With r2SCAN+rVV10, we obtain for one CO2 molecule in bond-switching model of amorphous SiO2 at normal density (transition state with closest guest–host pair C···O at 2.44 Å, in one cell's bottleneck, bounded by a ring of 8 Si plus 8 O and centred 2.11 Å from the nearest atom of the glass without the guest) (remark: the glass is a bond-switching model) a 7th highest harmonic frequency of the guest (host atoms fixed) of 100 cm-1 and a 8th highest harmonic frequency of the guest (host atoms fixed) of 90 cm-1.
With r2SCAN+rVV10, we obtain for one H2O molecule in porous OSG low-k dielectric (SiCOH) with Si:CH3 = 3:2 (represented by Si27C18O45H54) (at the transition state in the bottleneck of one cell, centered 2.62 Å from the nearest atom of the unperturbed glass, shortest contact H···H 2.50 Å) (remark: the glass is a bond-switching model; one of the path's saddles is unconfirmed, so the barrier may be too low) a highest harmonic normal-mode frequency of the gas species with the glass network fixed of 3880 cm-1, a 2nd highest harmonic frequency from the guest-only partial Hessian of 3770 cm-1, a 3rd highest guest harmonic frequency in the frozen-host approximation of 1610 cm-1, a 4th highest harmonic frequency of the guest (host atoms fixed) of 200 cm-1, a 5th highest harmonic frequency of the guest (host atoms fixed) of 160 cm-1 and a 6th highest harmonic frequency of the guest (host atoms fixed) of 60 cm-1.